DFT results

| crystal | symmetry | system | functional | remark | result |
|---|---|---|---|---|---|
| gallium zinc oxide (amorphous, 1 Ga per 5 Zn) | - | Zn atom (neighbours O at 1.91, 1.99 and 2.05 Å; H at 1.69 Å; nearest metal Ga at 2.89 Å; 1.69 Å from the defect) at an O vacancy holding one H (charge -1; as H on metal; the missing O was bonded to 1 Ga and 3 Zn; nearest metals Ga at 1.6 Å, Zn at 1.7 Å, Zn at 2.1 Å, Zn at 2.2 Å and Zn at 3.0 Å) | LAK ΔSCF on r2SCAN geometries | not checked against measurements; a learned potential made the glass; it may ionize in a larger cell; metals trap two of the electrons, and in HSE06 such forms are almost never as stable as charge +1; without the cell's charged background, about 0.2 eV higher per unit of positive charge | Zn 2p core-level binding energy shift relative to the Zn average in the defect-free film 0.24 eV |
| SnS2 | P-3m1 | 1T, tension along [2-1-10], other stresses relaxed | r2SCAN+rVV10 | - | transverse strain perpendicular to the loading direction and to [01-10] at 15% tensile strain -5.3 % |
| amorphous In-Ga-Zn oxide (In:Ga:Zn = 10:1:1) | - | O atom (neighbours Ga at 2.03 Å (which has 5 O), In at 2.11 Å (6 O), In at 2.16 Å (6 O)), defect-free, quenched sample 6, rearranged to a lower form, 1 eV broadening, energy scale calibrated to ZnO's measured peak | r2SCAN with half a core hole | not checked against measurements; a learned potential made the glass | oxygen K-edge photoabsorption cross section at peak 1 of 5 1.18 Mb; σ_peak (O K-edge, 2nd of 5 peaks) 0.83 Mb; peak absorption cross section σ_peak at the oxygen K edge (3rd peak out of 5) 0.61 Mb; oxygen K-edge X-ray absorption cross section at peak 4 of 5 0.61 Mb; oxygen K-edge X-ray absorption cross section at peak 5 of 5 0.51 Mb |
| the reaction MoH2(cyclo[CCHCHCHCH])(Cp)* → MoH2(Cp)* + cyclo[CCHCHCHCH]* on Mo/Si-terminated tetragonal MoSi2(110) | - | - | r2SCAN+rVV10//rev-vdW-DF2 | the same calculation in rev-vdW-DF2 missed its lab check; an adsorbate's ring lies on the surface, and has nearly left its metal | ETS − EIS, with the adsorbed reactant as initial state 1.75 eV |
| wurtzite AlN | - | (Hf_Al–N_i) defect complex, energetically preferred configuration in each charge state | HSE06 | not checked against measurements | relaxation volume of the defect with charge 0 17.0 Å^3; formation energy sensitivity to equibiaxial tensile strain in the (001) plane for the defect with charge 0, ∂E_form/∂ε -500 meV/%; dE_f/dε for uniaxial stress ∥ [100] (ε > 0 in tension, q = 0, min. over orientations) -182 meV/%; rate of change of the formation energy with uniaxial-stress tensile strain along [100], q = 0, highest value over orientations -175 meV/% |
| amorphous Al2O3 film on amorphous In3GaZn2O8 | - | O atom (bonded to 3 Al at 1.73 to 2.06 Å; 4.7 Å from the defect's centre; 4.2 Å into the amorphous Al2O3 from the other interface) at an O vacancy (charge 0; 3.3 Å into the amorphous Al2O3 from the interface) in a stack | HSE06 ΔSCF | atoms' shifts narrowly missed their lab check; one small model of the interface | O 1s XPS peak shift toward higher binding energy from the average position inside the amorphous Al2O3 before the defect is introduced -0.60 eV |
| elementary step CH2C(O)CHC(CH2)O* + O* → CH2C(O)CHC(CH)O* + OH* on Rh(100) | - | - | r2SCAN+rVV10//rev-vdW-DF2 | not checked against measurements | ΔE of reaction with adsorbates at infinite separation 0.26 eV |
| hydroxylated h-La2O3(0001) with 10.0 OH nm⁻² | - | O atom (in C5H7O2; bonded to C, and to 2 La of the surface) of reacted acetylacetone (enol) (split into C5H7O2 (on La) and H (on O)), at a coverage of 0.83/nm² | r2SCAN on r2SCAN+rVV10 geometries | one of several forms of this termination; the surface is metastable, as it has a lower form; other products may be lower; a little less sure, as it converged slowly | final-state partial charge on O from Bader analysis, including the charge of the core hole -0.75 e; Bader electron gain ΔN of the adsorbate in response to core ionization (overestimates the transferred charge) 0.15 |
| Ga-site vacancy with 3 H atoms added, near the interface of Al2SiO5 on (0001) GaN | - | interface 1 (Al2SiO5 on Ga-polar GaN(0001)), 3.5 Å into the GaN | HSE06 | one site in one model; one charge is only metastable; includes a wider rearrangement of the stack; an unsure charge correction; its depth differs with its charge; this method missed its lab check | Et − Ev (+2/+1), GaN -0.71 eV |
| adsorbate-free Au (111) facet | - | Cl atom (in Cl4Mo; bonded to Mo; Cl-Mo 2.31 Å) of the adsorbed product of the step MoCl5 → MoCl4* + Cl*, at a coverage of 0.86/nm² | RPBE ΔSCF on r2SCAN+rVV10 geometries | not checked against measurements; the real surface's full reconstruction is left out; the product may have lower forms | Cl 2p3/2 BE shift (after adding the work function of the surface without adsorbates, reference: Cl attached to H in HCl vapor) -4.54 eV |
| hydroxylated bixbyite In2O3(111) with 3.4 bridging OH/nm² | - | reaction O-H* + InI3 → O-InI2* + HI (first ligand exchange), cell cross-section 1.78 nm² parallel to the surface | ωB97M-V//r2SCAN+rVV10 | not checked against measurements | reactant adsorption energy (negative if bound) -2.58 eV; overall reaction energy, from separated reactants to separated products -0.33 eV; reaction energy at the most stable site found, from separated reactants to separated products -0.42 eV |
| water attack facilitated by H2SO4(aq) on the SiN_x model cluster Si(NHSiH3)2F-NHSiH3 with rupture of the Si–N bond | - | reactants plus 3 explicit H2O, preformed etchant complex conc. 1 M, associative mechanism, alt. to lowest path found | r2SCAN-D4/SMD//B3LYP-D4 | this method missed its lab check; rough, as a constrained structure stands in for a saddle; ωB97M-V's Si-N barriers are far below those from measured etch rates | ΔG‡ at 25 °C (maximum rise in G from the reactants or any prior minimum) 36.0 kJ/mol |